H-type lanthanum pyrosilicate [P-1, no. 2], point defect Lu_La (site 1 of 4), 1 of 8 replaced by HSE06 → unit cell dimension a 6.793 Å, b-axis lattice constant 6.885 Å, lattice parameter c 12.50 Å, average distance from the impurity site to the 9 nearest atoms 2.619 Å, relative change in mean atomic volume -0.866 %
CdSr3CaO5 [Cm, no. 8] by SevenNet-l3i5 (machine-learned potential) → average volume per atom 16.2 A^3/atom
Sc7CBr12 [R3] by r2SCAN → mean density of states in a window of roughly ±0.4 eV centred on EF 0.387 states/eV per atom
(110)-oriented Ca5RhPd4 surface [P4/mmm, no. 123], 7.4 Å thick film by HSE06 → vacuum work function 3.31 eV
(110)-oriented Fe2IrAl3 surface [P4/mmm, no. 123], 6.2 Å thick film by PBEsol → calculated band gap 0.00 eV
(10-10)-oriented ScCuGe surface [P-62m, no. 189], 16.7 Å thick film by PBEsol → surface energy σ 1.88 J/m²
BaPdCl4 [Pbcn, no. 60], point defect Ga_Pd, 1 of 4 replaced by MS-PBEl → total magnetic moment per cell 1.001 μB, largest local spin magnetic moment μ_spin 0.691 μB
Zr2CoNiGe2 [P-4m2, no. 115] by PBEsol → mass density 8.046 g/cm3, nearest-neighbor distance averaged over all atoms 2.527 Å, average distance from Co to its 12 nearest neighbors 2.639 Å, average distance from Ni to its 12 nearest neighbors 2.639 Å
(11-20)-oriented ScNbN2 surface [P63/mmc, no. 194], 7.6 Å thick film by MACE-MPA-0 (machine-learned potential) → surface energy σ 2.36 J/m²
GaBNP [C2/m] by r²SCAN+D3(BJ) → heat of formation -0.37 eV atom⁻¹
(0001)-oriented Mg3Ni2In2 surface [R-3m, no. 166], 13.9 Å thick film by HSE06 → calculated band gap 0.00 eV
(100)-oriented TaNi4Ga surface [C2/m, no. 12], 6.4 Å thick film by HISS (remark: doubtful: it includes the strain energy of another functional's geometry) → surface energy σ 2.05 J/m²